HSE06-D3(BJ)//r²SCAN+rVV10 with a CCSD(T) cluster correction predicts that the reaction O-H* + SiCl4 + NMe3 → O-SiCl3* + NMe3·HCl (first ligand exchange) on α-cristobalite SiO2(101) at a hydroxyl coverage of 4.9 nm⁻² (one OH per silanol Si) (1.63 nm² cell) (remark: not checked against measurements) has a ΔE_coads, both molecules before reaction, negative if bound of -1.39 eV, a ΔE from infinitely separated reactants to infinitely separated products of -1.22 eV, a net energy change for adsorption plus surface reaction, starting from separated reactants and excluding product desorption of -2.73 eV and a desorption energy of the gas-phase product of 1.51 eV.
r²SCAN+rVV10 predicts that the reaction N-WCl4* + NH3 + NH3 → N-WCl3(NH2)* + NH3·HCl (co-reactant's ligand exchange; following N-H* + WCl5 → N-WCl4* + HCl; the grafted W is bonded to one N of the surface; one surface proton has also moved) on β-Si3N4(0001) with 6.0 NH2 and 6.0 NH per nm² (1.50 nm² cell) (remark: not checked against measurements) has a pre-reaction co-adsorption energy of both molecules, negative for binding of -1.37 eV and an E_rxn with the gaseous product still adsorbed, relative to the separated reactants of -0.69 eV.